Computed values

| compound | symmetry | functional | shear elastic modulus [GPa] | Young's modulus E [GPa] |
|---|---|---|---|---|
| LaY3Al4O12 | Pm | DFT-r2SCAN | 123 | 308 |
| W3Ti | Immm, No. 71 | DFT-r2SCAN | 94 | 251 |